surface reaction SiI$_{3}$N(C(CH$_{3}$)(NCH(CH$_{3}$)$_{2}$))(CH(CH$_{3}$)$_{2}$)(ads) → SiI$_{2}$N(C(CH$_{3}$)(NCH(CH$_{3}$)$_{2}$))(CH(CH$_{3}$)$_{2}$)(ads) + I(ads) on CoSi$_{2}$(111) (Si termination) | r²SCAN+rVV10//rev-vdW-DF2 (remark: the same calculation in rev-vdW-DF2 missed its lab check; a lower, chelated state may have been missed) | activation energy from the adsorbed reactant: 0.30 eV
gaseous WCp2, name: bis(cyclopentadienyl)tungsten | ωB97M-V//ωB97X-D3(BJ) (remark: not checked against measurements) | vertical IP: 5.81 eV | AIE: 5.73 eV | vertical electron affinity (VEA): 0.26 eV | AEA: 0.35 eV | VDE of the anion: 0.28 eV